(101) surface of α-cristobalite SiO2 with 4.9 Q³ silanols/nm², band of the symmetric C-H stretch of CH2 bonded to C and N (mixed with the symmetric C-H stretch of CH3 bonded to C; one mode per cell) at the reacting site after the step O-H* + SiMe3(NEt2) → O-SiMe2(NEt2)* + CH4, 1.6 nm² surface cell | r²SCAN+rVV10 (remark: not checked against measurements; the product may have lower forms) | IR intensity per cell with the field normal to the surface: 3.6 km/mol